Computed values

revPBE predicts that TlZn₂Mn₃ (P4/mmm) has an average DOS within approximately ±0.2 eV of the Fermi level of 0.672 states/eV per atom, a spin polarisation near the Fermi level of -43.08 % and a maximum spin magnetic moment on a single atom of 3.523 μ_B. PET-MAD-S 1.6 (machine-learned potential) predicts that SbTiNbO6 (P-1) (-1% biaxial strain in the (001) plane) has an E(ε) − E(0) of 1.714 meV/atom and an average in-plane normal stress (+ tensile, − compressive) of -2.243 GPa. HSE06@PBE gives In₂GeSiO₇ (Cm) (-1% biaxial strain parallel to (010)) a calculated band gap of 4.29 eV. DFT (PBEsol) gives BaCa2PAs (P4mm) a bulk modulus of 30 GPa.